massicot (lead(II) oxide), +1.6% uniaxial deformation along [001], cell otherwise fixed; r2SCAN+D3(BJ); average electron effective mass: 0.35 mₑ
B8 barium oxide, with the lattice vectors of RaO; r2SCAN+SOC; average electron effective mass: 0.62 mₑ; vs measured: unstrained BaO (phase not stated): electron mass = 0.86 m_e (500 to 700 K, polaron, Hall mobility)
PdPtNi$_{6}$ (Cm); HSE06 (remark: doubtful: it includes the strain energy of another functional's geometry); formation enthalpy: -0.21 eV/atom
Hf4TiS4Se6 (P3m1); rev-vdW-DF2; volume: 23.1 A^3/atom